Compound  System  Functional  Remark  Result
amorphous In-Ga-Zn oxide (In:Ga:Zn = 5:1:3)  O atom (bonded to 1 In, 2 Ga and 1 Zn at 1.88 to 2.19 Å), defect-free, quenched sample 6  r2SCAN with semicore states  such values missed their lab check; a learned potential made the glass  quadrupole coupling C_Q of ¹⁷O 2.78 MHz
H2O2* → 2 OH* on N(CH3)2-precovered Mo(110) (4.5 N(CH3)2/nm²)  simulation cell of 1.12 nm² in the surface plane  rev-vdW-DF2  this method missed its lab check on clean surfaces' barriers; the layer rearranges into a higher form than its reference, and a lower one may exist; only an estimate, as no saddle converged; the top lies below the separated reactants or products  activation barrier from the adsorbed reactant -0.05 eV; reverse activation barrier from the separately adsorbed products 5.12 eV